{"formula": "Cd4Be3Si3O12Te", "sg": "P-43n, cubic", "xc": "r²SCAN", "electronic contribution to the dielectric constant": 3.40, "lattice contribution to the permittivity ε_latt": 4.63, "refractive index": 1.84, "double refraction": 0.000, "R (below Eg)": 0.088, "electronic polarizability [Å³ per formula unit]": 33.7}
{"formula": "Ca2InGaO5", "sg": "Cmc21, orthorhombic", "xc": "HSE06", "electronic contribution to the dielectric constant": 3.54, "refractive index": 1.88, "double refraction": 0.042, "R (below Eg)": 0.093, "electronic polarizability [Å³ per formula unit]": 12.7}
{"formula": "BiInSn2S5", "sg": "Cmc21, orthorhombic", "xc": "r²SCAN and r²SCAN+rVV10", "remark": "has imaginary modes", "electronic contribution to the dielectric constant": 10.9, "refractive index": 3.29, "double refraction": 0.355, "R (below Eg)": 0.285, "electronic polarizability [Å³ per formula unit]": 41.0, "highest polar LO phonon frequency [cm⁻¹]": 349}
{"formula": "half-Heusler ThNiSn", "xc": "HSE06", "electronic contribution to the dielectric constant": 24.0, "refractive index": 4.90, "double refraction": 0.000, "R (below Eg)": 0.437, "electronic polarizability [Å³ per formula unit]": 14.9}
{"formula": "LiMnO4·3H2O", "sg": "P63mc, hexagonal", "xc": "HSE06", "electronic contribution to the dielectric constant": 2.81, "refractive index": 1.68, "double refraction": 0.076, "R (below Eg)": 0.064, "electronic polarizability [Å³ per formula unit]": 11.8}
{"formula": "LaMo3(BO3)4", "sg": "R32", "xc": "r²SCAN+U and HSE06", "electronic contribution to the dielectric constant": 3.76, "lattice contribution to the permittivity ε_latt": 7.81, "refractive index": 1.94, "double refraction": 0.067, "R (below Eg)": 0.102, "electronic polarizability [Å³ per formula unit]": 25.9}
{"formula": "cubic K2PtBr6", "sg": "Fm-3m, cubic", "xc": "HSE06", "electronic contribution to the dielectric constant": 3.85, "refractive index": 1.96, "double refraction": 0.000, "R (below Eg)": 0.106, "electronic polarizability [Å³ per formula unit]": 31.1}
{"formula": "Ag2GaAlO4", "sg": "P-3m1, trigonal", "xc": "r²SCAN", "electronic contribution to the dielectric constant": 5.45, "lattice contribution to the permittivity ε_latt": 4.89, "refractive index": 2.33, "double refraction": 0.098, "R (below Eg)": 0.160, "electronic polarizability [Å³ per formula unit]": 13.1}
{"formula": "Gd3NbO7", "sg": "P-1, triclinic", "xc": "HSE06", "electronic contribution to the dielectric constant": 4.31, "refractive index": 2.08, "double refraction": 0.062, "R (below Eg)": 0.122, "electronic polarizability [Å³ per formula unit]": 18.9}
{"formula": "YCo(CN)6", "sg": "P63/mmc, hexagonal", "xc": "r²SCAN", "electronic contribution to the dielectric constant": 2.36, "lattice contribution to the permittivity ε_latt": 0.94, "refractive index": 1.54, "double refraction": 0.043, "R (below Eg)": 0.045, "electronic polarizability [Å³ per formula unit]": 23.0}
{"formula": "PbMo2O5(SeO3)2", "sg": "P-1, triclinic", "xc": "r²SCAN and r²SCAN+rVV10", "electronic contribution to the dielectric constant": 4.32, "lattice contribution to the permittivity ε_latt": 13.6, "refractive index": 2.08, "double refraction": 0.373, "R (below Eg)": 0.123, "electronic polarizability [Å³ per formula unit]": 29.2}
{"formula": "tetragonal Ru2Si3", "sg": "P-4c2, tetragonal", "xc": "HSE06", "electronic contribution to the dielectric constant": 17.9, "refractive index": 4.23, "double refraction": 0.290, "R (below Eg)": 0.381, "electronic polarizability [Å³ per formula unit]": 13.9}
{"formula": "AgCuS", "sg": "Pnma, orthorhombic", "xc": "HSE06", "electronic contribution to the dielectric constant": 8.20, "refractive index": 2.86, "double refraction": 0.248, "R (below Eg)": 0.233, "electronic polarizability [Å³ per formula unit]": 9.00}
{"formula": "SrTiF6", "sg": "R-3", "xc": "HSE06", "electronic contribution to the dielectric constant": 2.05, "refractive index": 1.43, "double refraction": 0.011, "R (below Eg)": 0.031, "electronic polarizability [Å³ per formula unit]": 8.40}
{"formula": "K3VO3S", "sg": "P21/m, monoclinic", "xc": "r²SCAN", "electronic contribution to the dielectric constant": 2.91, "lattice contribution to the permittivity ε_latt": 3.99, "refractive index": 1.71, "double refraction": 0.104, "R (below Eg)": 0.068, "electronic polarizability [Å³ per formula unit]": 15.3}
{"formula": "AgTiF5", "sg": "Immm, orthorhombic", "xc": "HSE06", "electronic contribution to the dielectric constant": 2.48, "refractive index": 1.57, "double refraction": 0.087, "R (below Eg)": 0.050, "electronic polarizability [Å³ per formula unit]": 8.69}